First-principles data

Within r²SCAN+rVV10, polar orthorhombic (Pca21) HfO2 with Sn on 6.25% of the cation sites and uncompensated vacancies on 3.12% of the O sites (stress-free, one quasi-random Hf30Sn2O62 cell, single domain, axis 1 the long one and 3 along the polarization as counted from fluorite) is found to have a clamped-ion term e33^(0) of 0.65 C m⁻², an e33 − e33^(0), with e33^(0) the clamped-ion term of -1.93 C m⁻² and an elastic stiffness coefficient C33, clamped-ion contribution of 431 GPa.